Simulation summary

| Formula | Symmetry | Method | Computed smallest direct gap [eV] |
|---|---|---|---|
| potassium niobate | P4mm, no. 99 | GW (G₀W₀@PBE) | 3.720 |